| Formula | Symmetry | System | Theory | Remark | Result |
|---|---|---|---|---|---|
| rhombohedral AuMg$_4$NiRh$_2$ | R$\bar{3}$m, rhombohedral | - | SevenNet-0 (machine-learned potential) | without LO-TO splitting | maximum zone-center phonon frequency (no LO-TO splitting) 286 cm-1 |
| Zr3Se | Cmcm | on the lattice of Ti3Se | MACE-MPA-0 (machine-learned potential) | - | VRH shear modulus G 75.31 GPa; isotropic Young's modulus in the Voigt–Reuss–Hill (VRH) scheme 210.1 GPa; isotropic Poisson ratio (VRH) 0.395; polycrystalline longitudinal sound velocity 6.969 km s⁻¹; isotropic aggregate V$_S$ 2.906 km s⁻¹; θ$_D$ from elastic constants 385.1 K |
| tetragonal Ga$_2$MgY$_3$ | P4/mmm, tetragonal | - | vdW-DF-cx | - | V/N 23.4 A^3/atom |
| triclinic C$_{14}$H$_4$O$_{12}$ | P$\bar{1}$, triclinic | - | rVV10 | - | directionally averaged hole effective mass (harmonic mean) 1.921 m_0 |
| FeRu4In5 | P4/mmm | - | v2-sregTM | - | net magnetization 0.23 μ_B/atom |
| CdGeN2 | R-3m | - | r2SCAN | - | ρ 5.392 g/cm^3; avg. NN distance r$_{NN}$ 1.869 Å; lattice parameter a 3.660 Å; c-axis lattice parameter 16.97 Å; average distance from the Ge site to its 2 nearest neighbors 1.692 Å |
| trigonal Ba$_3$Co$_2$O$_9$Sr | P$\bar{3}$m1, trigonal | - | PET-OMat-S (machine-learned potential) | - | bulk elastic modulus 81 GPa |
| Cs4Ag2AsP | Amm2 | - | MACE-MPA-0+D3(BJ) (machine-learned potential) | - | lowest zone-center optical phonon frequency (negative if imaginary) 47.93 cm-1 |
| triclinic C$_{51}$H$_{33}$Cl$_3$O$_4$S$_4$ | P1, triclinic | 2 GPa | rVV10 | - | electron effective mass 4.59 m_0 |
| orthorhombic Cu$_2$Lu$_2$PbSrTe$_6$ | Amm2, orthorhombic | - | PBEsol | doubtful: two programs disagree under PBEsol | electron effective mass 0.45 m_0 |
| monoclinic AsNa$_2$O$_4$Y | P2/m, monoclinic | - | r2SCAN | - | 50th-percentile optical transition energy 6.555 eV |
| tetragonal AlFe$_2$Zn | I4/mmm, tetragonal | spin-restricted | r2SCAN | - | V/N 11.8 A^3/atom |
| tetragonal Br$_4$CuGa | I$\bar{4}$, tetragonal | - | r2SCAN | - | computed band gap 2.12 eV |
| monoclinic lanthanum zirconate (La$_2$Zr$_2$O$_7$) | C2/m, monoclinic | -1.5% (001) biaxial strain | PBEsol | - | computed smallest direct gap 4.266 eV |
| monoclinic Fe$_2$Ru$_2$V$_3$ | C2/m, monoclinic | spin spiral with a rotation angle of 120° | rVV10 | - | largest single-site spin moment (m$_{max}$) 1.580 μB |
| tetragonal Ge$_4$MnTe$_5$ | I4, tetragonal | - | N12 | not the ground state; without LO-TO splitting | maximum zone-center phonon frequency (no LO-TO splitting) 139 cm-1 |